DFT results

With DFT (r2SCAN), we obtain for the K2SCl4Br2 (101) surface (I4/m, tetragonal) (5.7 Å film) an ionization potential (IP) of 6.68 eV.

With r²SCAN+rVV10, we obtain for the Ni2AgCu5 (110) surface (Pmm2, orthorhombic) (4.2 Å film) (remark: doubtful: it includes the strain energy of another functional's geometry) a specific surface energy of 1.82 J/m².

Calculations on the Ti2MoSb (110) surface (P4/mmm, tetragonal) (7.2 Å film) with hybrid DFT (HSE06) (remark: doubtful: it includes the strain energy of another functional's geometry) yield a specific surface energy of 1.52 J/m².

With hybrid DFT (HSE06), we obtain for the L12 Pd3Sn (311) surface (Pm-3m, cubic) (6.0 Å film) (remark: doubtful) a work function Φ of 4.47 eV.